a free-standing (110) film of 8 cation layers cut from polar orthorhombic (Pca21) HfO2, polar axis c, with 1 × (O added as a peroxide) on each face per 36 Å² cell by r2SCAN+rVV10 (remark: not checked against measurements) → abs. OOP polar displacement, cations vs. anions, film center 0.000 angstrom
subsurface interstitial S under the Ni-terminated δ-Ni2Si(100) surface, axes b < a < c, 1.9 S atoms/nm², most stable site up to 2.15 Å deep by RPBE on rescaled rev-vdW-DF2 geometries (remark: the same calculation in rev-vdW-DF2 missed its lab check on pure metals; the clean slab may be magnetic; a host atom moved far off its site) → absorption energy E_abs (S from gaseous H2S minus H2, negative values exothermic) 1.59 eV
interstitial-type C defect near the boundary of non-crystalline Al2O3 on non-crystalline InGa3Zn2O8, 0.8 Å into the amorphous InGa3Zn2O8 from interface 2, bonded to 1 Ga + 2 O at charge +2, bonded to 1 Ga + 1 In + 1 O at charge 0 by TASK (remark: one site in one model; one charge is only metastable; the glass itself may hold the carrier; includes a wider rearrangement of the stack; the same calculation in HSE06 missed its lab check) → Fermi level above the amorphous InGa3Zn2O8 VBM at which charge states +2 and +1 have equal formation energy 3.00 eV
clean (111) surface of Cu, reaction Pt(MeCp)Me3 → Pt(MeCp)Me2* + Me* (dissociative adsorption), 0.88 nm² cell by rev-vdW-DF2//r2SCAN+rVV10 (remark: not checked against measurements) → E_ads before reaction (negative = bound) -0.35 eV, energy of the product at the best site found, relative to the separated reactants -0.77 eV
surface reaction AlH(CH3)2I* → AlH(CH3)I* + CH3* on η2 CuAl(001) (Al/Cu termination, b < c < a setting) by harmonic transition-state theory on RPBE//rev-vdW-DF2 (remark: the saddle is mainly another motion than the bond's breaking) → log10 of the forward rate coefficient in s⁻¹ at 200 °C 2.6, log10 of the forward rate coefficient in s⁻¹ at 300 °C 4.2, log10 of the forward rate coefficient in s⁻¹ at 400 °C 5.3, log10 of the site-normalized backward rate constant in s⁻¹ at unit coverages, 300 °C 1.3
the gas-phase dissociative electron attachment e⁻ + Sn(OH)(iPr-amd) → Sn(OH) + iPr-amd⁻, iPr-amd: N,N'-diisopropylacetamidinato by PBE0-D3(BJ)//ωB97X-D3(BJ) (remark: not checked against measurements) → thermochemical threshold at 0 K 1.72 eV
silicon-rich hydrogenated amorphous silicon nitride (SiN:H) with 13% H (modelled as Si52N56H16), reaction Si-Si + H2 → Si-H + H-Si of one molecule with one Si-Si bond, at one 2.26 Å bond picked for a low transition state, with the attacked Si bonded to 3 N and 1 Si, and the leaving Si to 3 N and 1 Si at angles of 96°, 109° and 122° to the bond, with the molecule beside it, before it reacts by r2SCAN+rVV10 (remark: the glass is a bond-switching model) → Si···Si separation between the attacked centre and the departing atom 2.26 angstrom, internuclear distance r between the target silicon and the molecule's hydrogen atom that attacks it 3.41 angstrom, H(attacking)–H(transferred) distance 0.75 angstrom, Si(leaving)–H(transferred) distance 6.19 angstrom
substrate-free ZrO2 film 6 cation layers thick, cut parallel to the (001) plane of the monoclinic P21/c crystal, 2×1 cell, bare, doped with 2 Sm for Zr and 1 O vacancy per 54 Å² cell, dopants in the outermost cation layer by r2SCAN+rVV10 (remark: not checked against measurements) → Sm substitution energy, bixbyite-structure Sm2O3 consumed and monoclinic ZrO2 produced -0.239 eV per Sm, dopant-induced shift in the vacuum-level step ΔE_vac (dopant side minus far side) -1.37 eV
surface-fluorinated α-Al2O3(0001), 10.2 F nm⁻², ligand transfer F* + BBr3 → Br* + BFBr2, which hands Br to a top Al atom (originally bonded to 2 O and 2 F), 1.37 nm² cell by RPBE//r2SCAN+rVV10 (remark: not checked against measurements; the starting site has a lower form) → E_ads before reaction (negative = bound) 0.60 eV, reaction energy from the separated reactants to the separated products -0.35 eV, reaction energy before product desorption, relative to the separated reactants 0.10 eV, product desorption energy -0.45 eV
vitreous Ta3N5, one He atom, at one cell's bottleneck, in a ring of 4 Ta and 4 N atoms, centred 1.84 Å from the nearest atom of the undisturbed glass, closest contact He to N 2.04 Å by r2SCAN on r2SCAN+rVV10 geometries (remark: not checked against measurements; a learned potential made the glass; bonds of the glass change) → gas permeation barrier, taken as the maximum insertion energy along the easiest path through the glass with respect to the free gas 1.97 eV, diffusion energy barrier ΔE_diff (top of the easiest pathway through the glass, with the lowest-energy site as zero) 1.64 eV
reaction MoH2Cp2* → MoH2(Cp)* + (Cp)* on Si-terminated tetragonal MoSi2(112) precovered with 4.8 CH3 per nm², 1.65 nm² cell by optB88-vdW//rev-vdW-DF2 (remark: the same calculation in rev-vdW-DF2 missed its lab check on clean surfaces' barriers; the surface itself rearranges; the layer rearranges into a higher form than its reference, and a lower one may exist; DFT didn't follow the whole path; it binds differently on the clean surface; the clean surface's value is doubtful) → change in apparent activation energy relative to the clean surface, both measured from the gas phase 2.27 eV
monoclinic gallium oxide, O_i–H_i center, net spin 1 μB at charge 0 and 0 μB at charge -1, in a metastable form at charge -1 by hybrid DFT (HSE06) (remark: one charge is never the lowest (negative U); such barriers missed their lab check, and real ones can be far lower) → classical thermal barrier for electron capture from the 1D configuration-coordinate model, starting charge state 0 0.02 eV, electron capture barrier from Marcus theory (initial charge state 0) 0.00 eV
one adsorbed Al atom at an A-type step (square microfacet) of Al(111) with an alternating Al–W step edge by transition-state theory on PBEsol (remark: the same calculation in r2SCAN+rVV10 missed its lab check on barriers; the adatom is metastable, as it's lower once it enters or rearranges the surface; probably depends on the cell's size; the added element's arrangement is assumed; only a scale, as the barrier is under 3 kT) → step-edge exchange rate per path for adatom descent at 25 °C 2.8e+12 s⁻¹, step-edge exchange rate per path for adatom descent at 100 °C 2.8e+12 s⁻¹, step-edge exchange rate per path for adatom descent at 250 °C 3e+12 s⁻¹, step-edge exchange rate per path for adatom descent at 400 °C 3e+12 s⁻¹
2-atom Mg cluster on single-layer hexagonal BN, lowest flat-lying form by r2SCAN+rVV10 → minimum Mg–Mg distance within the cluster 3.48 angstrom, nearest-neighbor distance to a surface N atom 3.74 angstrom, total Bader charge of the cluster 0.10 e, net spin magnetization of the cluster by Hirshfeld partitioning 0.0 Bohr magnetons, cluster adhesion energy referenced to the unrelaxed gas-phase cluster in its supported shape (positive means bound) 0.29 eV
intermediate in the aqueous oxidation of the Si-Si bond of SiF-Si at a corner of a ten-atom cage cut from silicon and capped with H, as on a (111) face (a cluster model of silicon) by H2O2 with NH3, 3 further explicit waters, etchant at 1 mol/L, its parts already together, multistep oxidation; at this point: adduct by B3LYP-D4/C-PCM → Si(central)–Si(leaving) bond length 2.482 angstrom, length of the new Si-O bond 1.850 angstrom, angle between the newly formed bond and the leaving-group bond 170 degrees
TS3, acid (H3O⁺) hydrolysis of the Si-N bond of SiF3-NHSi(CH3)3 (SiCN cluster), aq., 3 further explicit waters, etchant at 1 mol/L, associative path; at this point: H transfer by B3LYP-D4/C-PCM → d(Si–N) for the bond to the leaving group 1.836 angstrom, imaginary frequency (absolute value) 247 cm⁻¹
reaction Rh(acac)(cod)* → Rh(acac)* + cod* on Rh(111) precovered with 7.6 O per nm², 1.57 nm² cell, acac: acetylacetonate, cod: 1,5-cyclooctadiene by optB88-vdW//rev-vdW-DF2 (remark: the same calculation in rev-vdW-DF2 missed its lab check on clean surfaces' barriers; the layer rearranges into a higher form than its reference, and a lower one may exist; the layer has a lower arrangement that the search missed; the search may have missed a lower arrangement of the layer; only an estimate, as no saddle converged) → activation barrier relative to the adsorbed reactant 1.28 eV
amorphous In2O3, O atom (bonded to 3 In; 2.84 Å from the defect) at interstitial H (charge -1; as H on metal; nearest metals In at 1.8 Å, In at 2.0 Å, In at 3.1 Å, In at 3.2 Å and In at 3.2 Å) by LAK on r2SCAN geometries (remark: such values missed their lab check; a learned potential made the glass; usually not the lowest form at this charge) → ¹⁷O quadrupolar coupling constant C_Q 5.23 MHz
amorphous mixed oxide of indium, gallium and zinc in the atomic proportions 1:3:6, Zn atom (with a share of the trapped electrons; neighbours O at 1.94, 1.94 and 2.37 Å; nearest metal Ga at 2.36 Å; 1.82 Å from the defect) at an O vacancy with one H 4.0 Å away (charge -1; as H on metal; the missing O was bonded to 2 Ga and 2 Zn; the metals nearest to the vacant site are Ga at 1.3 Å, Zn at 1.8 Å, Zn at 2.0 Å, Zn at 3.1 Å and Ga at 3.6 Å) by DFT (r2SCAN) (remark: such values missed their lab check; a learned potential made the glass; metals trap two of the electrons, and in HSE06 such forms are almost never as stable as charge +1; includes a lasting rearrangement of the glass) → ⁶⁷Zn quadrupole coupling C_Q (eQV_zz/h) 39.0 MHz, EFG asymmetry parameter η 0.63
H interstitial in amorphous In-Ga-Sn-Zn-O with atomic ratio In:Ga:Sn:Zn = 2:1:1:2, 145-atom sample no. 6, Fermi level at the conduction band minimum, against ½H2 by DFT (r2SCAN) (remark: a learned potential made the glass; not checked against measurements) → minimum formation energy among the sites for charge +1 -1.66 eV, formation energy at the energetically preferred site for net charge -1, taking only the hydride form for the -1 state 1.00 eV
cleavage of AlI3* into AlI2* and I* on NiAl(110) with Al/Ni termination and 3.0 preadsorbed EtCp per nm², 1.64 nm² cell by RPBE//rev-vdW-DF2 (remark: an adsorbed state may be short-lived; it may split as it lands; the saddle has no imaginary mode on a rigid slab) → activation barrier relative to the adsorbed reactant 2.00 eV
second transition state in the aqueous cleavage of the Si-O bond of SiF-O at a corner of the prism Si6O9, on the edge between its two triangles, whose other corners bear H (a cluster model of SiO2) by water (helped by H3PO4), 3 further explicit waters, etchant at 1 mol/L, associative path; at this point: H transfer by B3LYP-D4/C-PCM → d(Si–O) for the bond to the leaving group 1.684 angstrom, imaginary frequency (absolute value) 406 cm⁻¹
4H-silicon carbide, defect pair of vanadium at the Si position and Mg at the Si position, 4H polytype, charge 0, Cs symmetry by RPBE at r2SCAN's lattice → mean Mg–C distance over 4 neighbors of the defect Mg atom in a 96-site cell with one k-point 2.098 angstrom
bare Cu2O (111) substrate, C atom (in C8H21N2Si; bonded to 2 H, N and C; one of 4 alike) of reacted SiH2(NEt2)2 (split into C8H21N2Si (on Cu and O) and H (on Cu)), coverage 0.81 per nm² by HSE06 ΔSCF on r2SCAN+rVV10 geometries (remark: its lab check passed, but had no case like this; another termination may be more stable; the surface is metastable, as it has a lower form; includes a rearrangement of the slab; other products may be lower) → C 1s binding energy (referenced to the vacuum level of the adsorbate-free surface, calibrated to one measured line) 291.76 eV